[r²SCAN] Mn at the Ir(111)/TaN(0001) coincidence interface with Ta-terminated WC-type TaN, area per solute 1.02 nm², supercell with 16:13 surface cells, rotation angle 13.9°, in-plane strains in TaN of 2.7% and 2.7% (remark: this method missed its lab check; an idealized interface, with no sites tried inside the TaN; the host has moments that may be an artifact; the conductor would break within itself first): Rice-Wang ΔW_sep per solute, solute retained on the cleaved TaN surface (< 0 embrittling) = 0.76 eV, segregation-induced change in W_sep per unit area (solute staying on the TaN fracture surface) = 0.12 J/m2
[r²SCAN] Ir at the [1-10] Σ19 (116) symmetric tilt grain boundary in bcc Mo, area per solute atom of 0.61 nm² (remark: only its sign was checked against measurements): Rice-Wang embrittlement energy per solute atom, signed negative for embrittlers and positive for cohesion enhancers, solute at its lowest-energy site on either fracture surface = 0.27 eV, change in ideal work of separation per area, solute in its most stable free-surface site on either side = 0.07 J/m2
[RPBE] Ti at a Ni site of the [001] Σ5 (210) symmetric tilt grain boundary in C1 (CaF2-type) NiSi2, area per solute atom of 1.30 nm² (remark: not checked against measurements; the cut leaves faces that lie above the crystal's plain ones): ΔW_sep per solute atom (Rice-Wang), as-cleaved solute site, negative for embrittlement = 0.26 eV
[RPBE] hcp Ru (10-13)[1-210] symmetric tilt grain boundary containing Ag, area per solute atom of 0.67 nm² (remark: only its sign in r2SCAN was checked against measurements): Rice-Wang embrittlement energy per solute atom, signed negative for embrittlers and positive for cohesion enhancers, solute at its lowest-energy site on either fracture surface = -1.74 eV
[r²SCAN] W impurity at the Sigma 11 (332) symmetric tilt boundary about [1-10] in fcc Cu, area per solute atom of 1.20 nm² (remark: only its sign was checked against measurements): Rice-Wang embrittlement energy per solute atom, signed negative for embrittlers and positive for cohesion enhancers, solute at its lowest-energy site on either fracture surface = 0.15 eV, change in ideal work of separation per area, solute in its most stable free-surface site on either side = 0.02 J/m2
[r²SCAN] Ta substituting for Cu at the (211) twin boundary in θ-CuAl2, one solute atom per 0.74 nm² (remark: not checked against measurements; a lower, rearranged form isn't counted; may depend strongly on the coverage): Rice-Wang embrittlement energy per solute atom, signed negative for embrittlers and positive for cohesion enhancers, solute at its lowest-energy site on either fracture surface = -0.30 eV, change in ideal work of separation per area, solute in its most stable free-surface site on either side = -0.07 J/m2, surface binding energy of the solute with respect to a substitutional site in bulk CuAl2, most stable site on either fracture surface, negative for binding = -1.19 eV
[r²SCAN] copper on Si sites in the tetragonal WSi2(110) / Ta-terminated WC-type TaN(0001) coincidence interface, area per solute 0.71 nm², supercell with 4:9 surface cells, rotation angle 0.2°, in-plane strains in TaN of 3.1% and 2.3% (remark: this method missed its lab check; an idealized interface, with no sites tried inside the TaN; the host has moments that may be an artifact; the conductor would break within itself first): Rice-Wang ΔW_sep per solute, solute retained on the cleaved TaN surface (< 0 embrittling) = 0.79 eV, segregation-induced change in W_sep per unit area (solute staying on the TaN fracture surface) = 0.18 J/m2
[r²SCAN] W in place of Si at the coincidence-lattice heterointerface of C54 TiSi2(001) and Ru(0001), 1 solute atom per 0.79 nm², 1:3 surface cell match, 29.9° rotation, Ru strained by 2% and 1.4%, a < b < c setting (remark: this method missed its lab check; an idealized interface, with no sites tried inside the Ru; the conductor would break within itself first): Rice-Wang ΔW_sep per solute, solute retained on the cleaved TiSi2 surface (< 0 embrittling) = -0.81 eV, segregation-induced change in W_sep per unit area (solute staying on the TiSi2 fracture surface) = -0.17 J/m2
[rev-vdW-DF2] Mn at the Ru(0001)/bilayer graphene coincidence interface, solute coverage of one atom per 0.82 nm², surface unit cells matched 13:16, relative rotation 13.9°, -1% and -1% strain on graphene (remark: the same calculation in r2SCAN missed its lab check; an idealized interface, with no sites tried inside the graphene): change in work of separation per solute atom (Rice-Wang model, solute left on the graphene surface, negative for embrittlement) = 4.02 eV
[RPBE] Si at the coincidence-lattice interface of Ru(0001) on Ti(0001), one solute per 1.01 nm² of interface, lattice-matched at 16:13 surface cells with a 13.9° twist, mismatch strain of 2.2% and 2.2% taken up by Ti (remark: the same calculation in r2SCAN missed its lab check; an idealized interface, with no sites tried inside the Ti; a lower structure may exist; the conductor would break within itself first): Rice-Wang ΔW_sep per solute, solute retained on the cleaved Ti surface (< 0 embrittling) = 0.65 eV
[r²SCAN] interstitial F at the coincidence interface of tetragonal MoSi2(110) with TiN(001), area per solute 1.06 nm², supercell with 6:12 surface cells, rotation angle 1.7°, in-plane strains in TiN of 2.7% and -3.8% (remark: this method missed its lab check; an idealized interface, with no sites tried inside the TiN): Rice-Wang ΔW_sep per solute, solute retained on the cleaved MoSi2 surface (< 0 embrittling) = -2.22 eV, segregation-induced change in W_sep per unit area (solute staying on the MoSi2 fracture surface) = -0.33 J/m2
[RPBE] W-segregated Rh(111)/TiN(001) coincidence interface, area per solute 1.00 nm², supercell with 16:11 surface cells, rotation angle 4.3°, in-plane strains in TiN of 2.4% and -0.8% (remark: the same calculation in r2SCAN missed its lab check; an idealized interface, with no sites tried inside the TiN): Rice-Wang ΔW_sep per solute, solute retained on the cleaved Rh surface (< 0 embrittling) = -0.18 eV
[r²SCAN] antimony substituted for silicon at the (103)[010] symmetrical tilt grain boundary in C11b-structured MoSi2, area per solute atom of 0.99 nm² (remark: not checked against measurements): ΔW_sep per solute atom (Rice-Wang), as-cleaved solute site, negative for embrittlement = -2.26 eV, change in work of separation per unit area (solute left in its as-cleaved position) = -0.37 J/m2, segregation energy at the free surface without solute redistribution after cleavage, zero at a substitutional site in bulk MoSi2 (negative = segregates) = -2.31 eV
[r²SCAN] Co-for-Ru substitution at the CSL interface of RuAl(110) and TiN(111) (Ti-terminated), area per solute 1.64 nm², supercell with 13:21 surface cells, rotation angle 11.3°, in-plane strains in TiN of 1.7% and -1.2% (remark: this method missed its lab check; an idealized interface, with no sites tried inside the TiN; the conductor would break within itself first): Rice-Wang ΔW_sep per solute, solute retained on the cleaved RuAl surface (< 0 embrittling) = -0.21 eV, segregation-induced change in W_sep per unit area (solute staying on the RuAl fracture surface) = -0.02 J/m2
[RPBE] W(Cl) Σ3 (112)/[1-10] symmetric tilt grain boundary, bcc W host with Cl at the boundary, area per solute atom of 0.74 nm² (remark: only its sign in r2SCAN was checked against measurements): ΔW_sep per solute atom (Rice-Wang), as-cleaved solute site, negative for embrittlement = -5.65 eV
[r²SCAN] O at the Σ3 (111)[1-10] symmetric tilt grain boundary in bcc Ta, one solute atom per 0.76 nm² (remark: only its sign was checked against measurements; the host has moments that may be an artifact): Rice-Wang embrittlement energy per solute atom, signed negative for embrittlers and positive for cohesion enhancers, solute at its lowest-energy site on either fracture surface = -0.55 eV, change in ideal work of separation per area, solute in its most stable free-surface site on either side = -0.12 J/m2
[r²SCAN] Hf at the coincidence interface of Mo(001) with TiN(001), one solute atom per 0.79 nm², matched at 8:9 surface cells, rotated by 45°, TiN strained by -0.7% and -0.7% (remark: this method missed its lab check; an idealized interface, with no sites tried inside the TiN): Rice-Wang ΔW_sep per solute, solute retained on the cleaved Mo surface (< 0 embrittling) = 0.35 eV, areal change in interface separation energy caused by the solute, solute left on the Mo surface = 0.07 J/m2
[RPBE] In solute atom at a CSL interface of Mo(110) and Ru(0001), one solute per 1.05 nm² of interface, lattice-matched at 15:16 surface cells with a 24.7° twist, mismatch strain of 3% and 0.9% taken up by Ru (remark: the same calculation in r2SCAN missed its lab check; an idealized interface, with no sites tried inside the Ru): Rice-Wang ΔW_sep per solute, solute retained on the cleaved Mo surface (< 0 embrittling) = -1.72 eV
[r²SCAN] substitutional Mg_Cu at the coincidence boundary between θ-CuAl2 (001) with Al termination and TiN (001), area per solute 0.72 nm², supercell with 1:4 surface cells, rotation angle 0°, in-plane strains in TiN of 0.3% and 0.3% (remark: this method missed its lab check; an idealized interface, with no sites tried inside the TiN): Rice-Wang ΔW_sep per solute, solute retained on the cleaved CuAl2 surface (< 0 embrittling) = -0.43 eV, segregation-induced change in W_sep per unit area (solute staying on the CuAl2 fracture surface) = -0.10 J/m2
[rev-vdW-DF2] W at the Ir(111)/bilayer graphene coincidence interface, solute coverage of one atom per 0.83 nm², surface unit cells matched 13:16, relative rotation 13.9°, -0.5% and -0.5% strain on graphene (remark: the same calculation in r2SCAN missed its lab check; an idealized interface, with no sites tried inside the graphene): Rice-Wang ΔW_sep per solute, solute retained on the cleaved Ir surface (< 0 embrittling) = 0.00 eV
[RPBE] Mo(110)/BCC Ta(110) coincidence interface doped with Sn, one solute per 0.63 nm² of interface, lattice-matched at 9:8 surface cells with a 19.5° twist, mismatch strain of 1.1% and 1.1% taken up by Ta (remark: the same calculation in r2SCAN missed its lab check; an idealized interface, with no sites tried inside the Ta; an atom of the conductor has entered the other material): Rice-Wang ΔW_sep per solute, solute retained on the cleaved Ta surface (< 0 embrittling) = -2.49 eV
[GGA-PBEsol] Zr at the Cu(111)/Ta-terminated rock-salt TaN(111) coincidence interface, area per solute 0.72 nm², supercell with 13:9 surface cells, rotation angle 13.9°, in-plane strains in TaN of -2.3% and -2.3% (remark: the same calculation in r2SCAN missed its lab check; an idealized interface, with no sites tried inside the TaN; the partner has distorted; the conductor would break within itself first): Rice-Wang ΔW_sep per solute, solute retained on the cleaved TaN surface (< 0 embrittling) = 0.08 eV
[GGA-PBEsol] Ta at the Σ7 (321)[-111] symmetric tilt grain boundary in fcc Rh, one solute atom per 0.81 nm² (remark: only its sign in r2SCAN was checked against measurements): Rice-Wang embrittlement energy per solute atom, signed negative for embrittlers and positive for cohesion enhancers, solute at its lowest-energy site on either fracture surface = -0.21 eV
[r²SCAN] Al at the coincidence interface of W(001) with TiN(001), one solute atom per 0.80 nm², matched at 8:9 surface cells, rotated by 45°, TiN strained by -0.2% and -0.2% (remark: this method missed its lab check; an idealized interface, with no sites tried inside the TiN): Rice-Wang ΔW_sep per solute, solute retained on the cleaved W surface (< 0 embrittling) = -1.29 eV, areal change in interface separation energy caused by the solute, solute left on the W surface = -0.26 J/m2